According to r²SCAN+rVV10 shifted to the HSE06 gap, Tl6SnBr8 (space group No. 148) has a refractive index extrapolated to infinite wavelength of 2.26, an optical dielectric constant of 5.09, a refractive index at a wavelength of 589 nm of 2.40, a long-wavelength refractive-index anisotropy of 0.005, a birefringence at 589 nm of 0.013 and an Abbe number V_d of 11.